DFT results

According to DFT (PBEsol), yttrium monoaluminate (YAlO3) (R32, No. 155) has a calculated energy band gap of 4.2 eV.